Calculated properties

PbKCl3 in No. 221 was studied in LAK, where its hole effective mass (harmonic mean over directions) equals 0.247 m_e, its Hill shear modulus equals 7.80 GPa, its Hill Young's modulus E_H equals 21.11 GPa, its elastic stiffness coefficient c11 equals 56.67 GPa and its elastic stiffness coefficient c12 equals 7.66 GPa.
Within optB86b-vdW, Ge2N2O in No. 9 (uniaxially strained by -0.5% along [010]) is found to have a hole effective mass (harmonic mean over directions) of 1.905 m_e.
2H-SiC was studied in DFT-LDA, where its hole effective mass (harmonic mean over directions) equals 0.807 m_e. As measured, SiC (α, P63mc) has a hole mass of 1 m_e (weighted average).
Within revPBE+D3(BJ), SnGeSi2O8 in Pmmm (+1.5% uniaxial strain along [010]) is found to have a hole effective mass (harmonic mean over directions) of 1.502 m_e.
Within r²SCAN, InPS4 in No. 82 is found to have a hole effective mass (harmonic mean over directions) of 0.874 m_e.
ordered Mg0.2Zn0.8O in No. 160 (+3% biaxial strain parallel to (0001)) was studied in GGA-PBE, where its hole effective mass (harmonic mean over directions) equals 0.523 m_e, its E(ε) − E(0) equals 15.71 meV per atom and its mean in-plane normal stress in the tension-positive convention equals 6.756 GPa.
TaPb2YO6 in No. 38 (uniaxially strained by +1.5% along [010]) was studied in GGA-PBE, where its hole effective mass (harmonic mean over directions) equals 0.784 m_e, its E(ε) − E(0) equals 1.187 meV per atom and its stress along the uniaxial loading direction (positive for tension) equals 1.533 GPa.
NbAlO4 in No. 115 was studied in GGA-PBE (remark: doubtful), where its hole effective mass (harmonic mean over directions) equals 1.050 m_e.
Within mBJ, half-Heusler BiCoHf is found to have a hole effective mass (harmonic mean over directions) of 0.361 m_e.
Within GGA-PBE, KInH2O2 in Amm2 is found to have a hole effective mass (harmonic mean over directions) of 0.401 m_e.
NbAlSr2O6 in No. 123 was studied in GGA-PBE (remark: doubtful), where its hole effective mass (harmonic mean over directions) equals 1.259 m_e.
Within WC, ordered Sn0.75Ge0.25O2 in No. 65 is found to have a hole effective mass (harmonic mean over directions) of 1.495 m_e.